Simulation summary

Nb-Pd-Al compound NbPdAl (P63/mmc, No. 194), with the lattice vectors of NbPdGa | r²SCAN | density of states within about 0.2 eV of the Fermi level: 0.640 states/eV per atom | Drude plasma energy (mean over directions): 4.907 eV | Drude plasma energy (in the basal plane): 3.541 eV | Drude plasma energy (along c): 6.867 eV | resistivity times mean free path, ρλ (mean over directions): 9.984 10⁻¹⁶ Ω m² | resistivity times mean free path, ρλ (in the basal plane): 17.36 10⁻¹⁶ Ω m²
sodium strontium bismuth fluoride (Na2SrBiF) (P4/mmm, No. 123) | PET-MAD-S 1.6 (machine-learned potential) | volume: 24.0 Å³ per atom
Ti3Cd2 (R-3m) | r²SCAN | lowest optical phonon at the zone centre (negative if imaginary): 104.6 cm⁻¹
PdAuSn (I4mm) | AM05 | density of states within about 0.2 eV of the Fermi level: 0.342 states/eV per atom
francium silver sulfide (FrAg3S2) (P-3m1, No. 164) | HSE06 | calculated smallest direct gap: 3.243 eV
CaSn2Se3 (Immm), +1.5% shear strain between [001] and [010] | r²SCAN (remark: doubtful: the cell may not be fully relaxed) | lowest optical phonon at the zone centre (negative if imaginary): -35.31 cm⁻¹ | mean electronic relative permittivity: 15.81
B2 ScAg (Pm-3m) | PET-OMAD-S (machine-learned potential) | Poisson's ratio (Hill average): 0.333 | longitudinal speed of sound in a polycrystal: 4.421 km/s | transverse speed of sound in a polycrystal: 2.213 km/s | elastic Debye temperature: 275.4 K
RbHS (P21/m) | HISS+SOC | calculated smallest direct gap: 4.732 eV
Ga4Sb3P (P-43m) | r²SCAN (remark: without LO-TO splitting) | highest zone-center phonon frequency: 309 cm⁻¹
potassium copper sulfide (KCu3S2) (P-3m1, No. 164) | PET-OMAD-S (machine-learned potential) | formation energy: -0.47 eV per atom
zinc blende GaSb (F-43m, No. 216), at 4.5 GPa | B3PW91 | calculated band gap: 1.50 eV [experiment: GaSb (F-43m) at ambient pressure: band gap 0.68 eV (300 K)]
magnesium cadmium tin telluride (MgCd2Sn2Te5) (I-4m2, No. 119) | r2SCAN+SOC | volume: 38.7 Å³ per atom
Cu-Sn compound Cu3Sn (I4/mmm, No. 139) | r²SCAN | lowest optical phonon at the zone centre (negative if imaginary): 101.2 cm⁻¹
NbWSe3Te (P3m1, No. 156) | BEEF-vdW | lowest optical phonon at the zone centre (negative if imaginary): 11.90 cm⁻¹
rubidium potassium silver phosphide (RbKAgP) (P21/m, No. 11) | HSE06 | volume: 30.3 Å³ per atom
ZnCdSn2P2As2 (C2), +3% uniaxial strain along [001], other dimensions held | PET-MAD-S 1.6 (machine-learned potential) | lowest optical phonon at the zone centre (negative if imaginary): 66.66 cm⁻¹
orthorhombic Ta3N5, (010) plane strained biaxially by +1.5% | r²SCAN | longest distance from N to its first shell of neighbours: 2.260 Å | strain normal to the (010) plane: -1.214 %
half-Heusler ZrPtSn, uniaxial [001] strain of +1.5% | WC | energy relative to the unstrained cell: 2.105 meV/atom | uniaxial stress, positive in tension: 2.230 GPa
BeTa (Cmcm) | GGA-PBEsol | electron-phonon coupling constant λ: 0.589 | electrons' mean free path at 300 K: 3.607 nm
In-Au-Bi compound InAu2Bi (Pm, No. 6), at 2 GPa | GGA-PBEsol | lattice constant a: 3.962 Å | lattice constant b: 4.113 Å | lattice constant c: 5.688 Å | density: 13.64 g/cm³ | mean distance to the nearest neighbour: 2.840 Å | shortest distance from Au to its first shell of neighbours: 2.831 Å
Bi2In2S (R-3m) | HSE06 | volume: 27.5 Å³ per atom
ordered AlAs0.25Sb0.75 (P-4m2, No. 115), uniaxial [100] strain of +2% | RS-DDH | calculated band gap: 1.29 eV
ordered W1.5Mo0.5AlC (P3m1, No. 156), with the lattice vectors of Nb3MoAl2C2 | GGA-PBEsol | resistivity at 300 K: 44.3 μΩ cm
YAuOSe (Cmme) | GGA-PBEsol | formation energy: -1.94 eV per atom
ordered MgS0.25Se0.5Te0.25 (P-4m2, No. 115) | WC | calculated smallest direct gap: 2.004 eV
hafnium selenide (Hf3Se) (Cmcm, No. 63), with the lattice vectors of Ti3Se | HSE06 | density of states within about 0.2 eV of the Fermi level: 0.298 states/eV per atom
lanthanum indium telluride (LaInTe2) (Amm2, No. 38) | GGA-PBEsol | shear modulus (Hill average): 31.60 GPa | Young's modulus (Hill average): 79.09 GPa | Poisson's ratio (Hill average): 0.251 | longitudinal speed of sound in a polycrystal: 3.678 km/s | transverse speed of sound in a polycrystal: 2.119 km/s | elastic Debye temperature: 225.4 K
ordered Cd0.25Zn0.75O (P-4m2, No. 115) | MS2 | volume: 12.9 Å³ per atom
ordered HfGeSe0.25S0.75 (I4mm, No. 107) | HISS | energy of mixing from HfGeSe and HfGeS in the P4/nmm structure: 10.69 meV/atom
Ni-Cu-Al compound Ni2CuAl3 (P-3m1, No. 164) | r²SCAN | lowest optical phonon at the zone centre (negative if imaginary): 127.4 cm⁻¹
Ti2GaN (R-3m), +1.5% shear strain between [1-100] and [0001] | r²SCAN | calculated band gap: 0.00 eV
calcium iron oxide (Ca2FeO3) (Immm, No. 71), with the lattice vectors of Sr2FeO3 | GGA-PBEsol (remark: without LO-TO splitting) | highest zone-center phonon frequency: 576 cm⁻¹